When Ga2TeSe (space group P-6m2) (P-6m2 order with 35% unlike pairs) is calculated with LDA (remark: doubtful: it includes the strain energy of another functional's geometry), the configurational energy relative to the ordered P3m1 structure containing 40% unlike pairs is 0.411 meV per atom. When ordered HgS0.5Se0.25Te0.25 (space group P3m1) (P3m1 order with 30% unlike pairs) is calculated with PBE0 (remark: doubtful: it includes the strain energy of another functional's geometry), the configurational energy relative to the ordered P3m1 structure containing 40% unlike pairs is -0.285 meV per atom.